DFT results

Task: estimate the HSEsol result for orthorhombic V2Ni in Fmmm, #69.
Answer: volume per atom 11.7 Å^3/atom

Q: What does r2SCAN give for monoclinic Ag2B2SeTe3 in C2, #5 (+1.5% biaxial strain in the (001) plane)?
A: The volume per atom is 23.2 Å^3/atom.

Q: What does PBEsol give for tetragonal Be2SnSiAs4 in I-4, #82?
A: The E_form is -0.17 eV atom⁻¹.

Task: estimate the HSE06 result for cubic CoV in Pm-3m, #221.
Answer: volume per atom 12.3 Å^3/atom